Simulation summary

Calculations on a neutral Ir vacancy defect in Ta7Ir (Pm-3) (in the tantalum-rich limit, using a cell of 32 atoms) with MS-PBEl (remark: doubtful: it includes the strain energy of another functional's geometry) yield a defect formation enthalpy ΔHf of 4.1 eV.

Calculations on the (010) surface of BaWN3 (C2/m) (7.7 Å film) with r2SCAN yield an ionization potential of 2.9 eV.

Calculations on the (010) surface of La3In2Ga2 (C2/m) (8.3 Å thick) with r2SCAN yield a nearest-neighbor distance averaged over all atoms of 2.887 Å, a slab thickness d between the centres of the outermost atoms of 6.608 Å and a smallest interatomic separation of 2.532 Å.

With BLYP, we obtain for the (001) surface of Nb4O5 (P4_2/nmc) (4.8 Å thick) (remark: doubtful) a work function φ of 3.5 eV.